Calculated properties

LaPd$_2$O$_4$ [I4$_1$/a, #88], V$_{\mathrm{Pd}}^{×}$ center, supercell of 28 atoms by r2SCAN => density of states within about 0.4 eV of the Fermi energy 0.735 states/eV per atom
Ni5Zn2As [I4/mmm] by HSE06 (remark: doubtful: it includes the strain energy of another functional's geometry) => formation enthalpy -0.18 eV atom⁻¹
WMoS$_2$Te$_2$ [Pm, #6] by rev-vdW-DF2 => bulk modulus K 52 GPa
Y$_6$MnAs$_2$ [P-62m, #189] by r2SCAN => formation enthalpy -0.80 eV atom⁻¹
VCoPtPd [I-4m2, #119], (100) surface, 9.3 Å thick film by SevenNet-l3i5 (machine-learned potential) => specific surface energy 1.97 J/m^2
ScCoNiGe$_2$ [I-4m2, #119], (100) surface, 3.8 Å thick film by HSEsol (remark: doubtful) => largest local magnetic moment (spin contribution) 1.828 μ_B
Sn$_3$Ge$_4$C [P3m1, #156], (11-20) surface, 8.1 Å thick film by HSE06 => calculated E$_g$ 0.00 eV
FePd$_5$, (010)-oriented film, ~11 Å thick, outermost Pd replaced by Pt by r2SCAN => net magnetic moment μ 0.88 Bohr magnetons per atom
K$_6$AsBi [P-6m2, #187] by PBEsol => formation enthalpy -0.35 eV atom⁻¹
Cu3AsS4 [I-42m], Bi substituting for As, 1 in 4 by rMS-RPBEl (remark: doubtful: it includes the strain energy of another functional's geometry) => substitutional energy 0.32 eV
alpha-strontium metatantalate, Bi$_{\mathrm{Sr}}$ center, sublattice concentration 1/4 by r2SCAN => lattice parameter along the a axis 11.11 Å, unit-cell edge length b 7.677 Å, cell length c 5.563 Å, average distance from the dopant site to its 8 nearest neighbors 2.534 Å, volumetric strain based on volume per atom -0.051 %
Pt$_7$ZnSi$_2$ [I4/mmm, #139], Si$_{\mathrm{i}}^{×}$ center, 30 atoms per supercell, pure elements as reference by MS-PBEl (remark: doubtful: it includes the strain energy of another functional's geometry) => formation energy E$_f$ 0.18 eV
Ga$_4$PAs$_3$ [P-4m2, #115], P$_{\mathrm{As}}^{×}$ center (site 2 of 2), 32 atoms per supercell, pure elements as reference by PBEsol => formation energy E$_f$ -0.16 eV
magnesium metavanadate (MgV$_2$O$_6$) [C2/m, #12] by r2SCAN => hole effective mass (harmonic mean over directions) 3.711 m_e, ν$_{VRH}$ 0.246, longitudinal wave velocity of the polycrystalline aggregate 5.014 km s⁻¹, transverse acoustic velocity v$_T$ in polycrystalline form 2.909 km s⁻¹, Θ$_D$ (elastic) 409.4 K
MgNiP$_2$O$_7$ [C2, #5], S$_{\mathrm{O}}$ center (site 1 of 4), sublattice concentration 1/21 by DD-RSH-CAM => calculated largest energy gap near the Fermi level 7.739 eV, calculated energy gap between occupied and unoccupied states 7.739 eV, total spin magnetic moment of the cell 6 μ_B, largest local magnetic moment (spin contribution) 1.859 μ_B
SrPdIn$_4$ [P2$_1$/m, #11], Ag$_{\mathrm{Pd}}$ center, sublattice concentration 1/4 by HSE06 => density of states within about 0.4 eV of the Fermi energy 0.321 states/eV per atom
Pd$_8$Si$_2$S [P-1, #2], Pd$_{\mathrm{Si}}^{×}$ center, 33 atoms per supercell, pure elements as reference by MACE-MPA-0 (machine-learned potential) (remark: doubtful: it relaxed to a cell whose proportions differ from the given one's by over 8%) => formation energy E$_f$ 2.57 eV
Na$_2$ScO$_6$I [R-3, #148], (11-20) surface, 5.5 Å thick film by HISS => EA 3.46 eV
Cd2ZnSeTe2 [Cm], (010) surface, 4.4 Å film by r2SCAN => ionization potential 5.74 eV
Ca$_2$PF [Pmmn, #59], (010) surface, 4.2 Å thick film by HSE06 => calculated direct band gap 0.985 eV
WNi$_2$ [P6/mmm, #191], (10-10) surface, 14.0 Å thick film by PBEsol+SOC => specific surface energy 2.99 J/m^2
KYSiSe$_2$S$_2$ [P2$_1$, #4] by MACE-MPA-0 (machine-learned potential) => bulk modulus K 23 GPa
Nb$_4$CoIr$_3$ [Pm, #6] by MACE-MPA-0 (machine-learned potential) => bulk modulus K 227 GPa
RaIrPtSe$_6$ [P312, #149] by r2SCAN => crystal density 6.734 g/cm³, mean nearest-neighbor separation 2.564 Å, lattice parameter along the a axis 6.412 Å, cell length c 7.530 Å, average nearest-neighbor distance around Se (CN = 2) 2.469 Å